| Formula | Symmetry | Functional | Shear modulus G [GPa] | Tensile modulus [GPa] |
|---|---|---|---|---|
| Os3CaNa4O12 | P3, #143 | r2SCAN meta-GGA | 38 | 96 |